Simulation summary

[transition-state theory on optB88-vdW//r²SCAN+rVV10] a-SiO2 (4.1 OH/nm²), TaCl5 adsorbed on a full inhibitor layer of (dimethylamino)trimethylsilane (bound by SiMe3(NMe2) + H* → SiC3H9* + C2H7N; 2.8 per nm²), less one molecule per cell,, 10 Pa gas pressure, 1.45 nm² cell (remark: not checked against measurements; one patch of a glass that a learned potential made; the slab has a lower form; with estimated vibrations): log10 of the equilibrium fractional coverage by the intact molecule, ignoring reactions (400 °C) = -6.7